Calculations on hexagonal MoW2N3 in P-62c ((11-20)-plane biaxial strain: +2%) with PET-MAD-S 1.6 (machine-learned potential) (remark: doubtful) yield a total energy per atom referenced to zero strain of 14.40 meV atom⁻¹ and a mean biaxial stress (tension positive) of 11.51 GPa.

With MACE-MPA-0 (machine-learned potential), we obtain for CdZn5S6 in P3m1 (+3% biaxial strain in the (0001) plane, other dimensions held) a total energy per atom referenced to zero strain of 16.56 meV atom⁻¹ and a mean biaxial stress (tension positive) of 3.873 GPa.

With rigid-ion Morse (force field), we obtain for Ruddlesden-Popper Sr2SnO4 in I4/mmm (+0.75% biaxial strain in the (001) plane) a total energy per atom referenced to zero strain of 1.176 meV atom⁻¹ and a mean biaxial stress (tension positive) of 1.642 GPa.

With DFT-PBE, we obtain for rhombohedral Li2TaNbO6 in R3 ((0001)-plane biaxial strain: +2%) a total energy per atom referenced to zero strain of 8.052 meV atom⁻¹ and a mean biaxial stress (tension positive) of 5.832 GPa.

With PET-OMAD-S (machine-learned potential), we obtain for Al (under uniaxial strain of -2% in the [111] direction) a total energy per atom referenced to zero strain of 2.201 meV atom⁻¹ and an axial stress under uniaxial loading (tensile positive) of -2.188 GPa.

With PET-OMat-S (machine-learned potential), we obtain for Ta3AlC2 MAX phase ((10-10)-plane biaxial strain: -2.4%) a total energy per atom referenced to zero strain of 21.77 meV atom⁻¹ and a mean biaxial stress (tension positive) of -11.07 GPa.

Calculations on ZnNi3O4 in R-3m (+2% biaxial strain in the (0001) plane, other dimensions held) with rigid-ion Morse (force field) yield a total energy per atom referenced to zero strain of 9.987 meV atom⁻¹ and a mean biaxial stress (tension positive) of 8.309 GPa.

Calculations on chalcopyrite CuGaSe2 ((001)-plane biaxial strain: -1.5%) with DFT-PBE yield a total energy per atom referenced to zero strain of 2.521 meV atom⁻¹ and a mean biaxial stress (tension positive) of -1.212 GPa.

Calculations on ZrNF in F-43m (+1% uniaxial strain along [001]) with PET-OMat-S (machine-learned potential) yield a total energy per atom referenced to zero strain of 1.376 meV atom⁻¹ and an axial stress under uniaxial loading (tensile positive) of 3.690 GPa.

With DFT-PBE, we obtain for PdAuSn8 in C222 (-1% biaxial strain in the (001) plane) (remark: doubtful) a total energy per atom referenced to zero strain of 1.298 meV atom⁻¹.

With PET-OMat-S+D3(BJ) (machine-learned potential), we obtain for cubic Rb2NiF6 in Fm-3m ((001)-plane biaxial strain: +1%) a total energy per atom referenced to zero strain of 0.319 meV atom⁻¹ and a mean biaxial stress (tension positive) of 0.309 GPa.

With MACE-MPA-0 (machine-learned potential), we obtain for an ultrathin sheet of Cr2F3Cl3 (uniaxial strain of +2.4% in the sheet plane, transverse to the shortest primitive vector, no Poisson relaxation) a total energy per atom referenced to zero strain of 3.343 meV atom⁻¹ and a 2D uniaxial stress σ (positive in tension) of 1.185 N/m.

Calculations on rhombohedral BiAlO3 in R3m ((0001)-plane biaxial strain: -2.4%) with DFT-PBEsol yield a total energy per atom referenced to zero strain of 16.66 meV atom⁻¹ and a mean biaxial stress (tension positive) of -10.33 GPa.

Calculations on wurtzite InN in P63mc (+3% biaxial strain in the (0001) plane) with DFT-PBE yield a total energy per atom referenced to zero strain of 19.39 meV atom⁻¹ and a mean biaxial stress (tension positive) of 6.418 GPa.

With DFT-r2SCAN, we obtain for trigonal SnSi5C6 in P3m1 ((10-10)-plane biaxial strain: -1.5%) a total energy per atom referenced to zero strain of 8.493 meV atom⁻¹ and a mean biaxial stress (tension positive) of -8.156 GPa.

Calculations on wurtzite SiGe in P63mc (under uniaxial strain of -3.6% in the [0001] direction) with MACE-MPA-0 (machine-learned potential) yield a total energy per atom referenced to zero strain of 14.41 meV atom⁻¹ and an axial stress under uniaxial loading (tensile positive) of -5.833 GPa.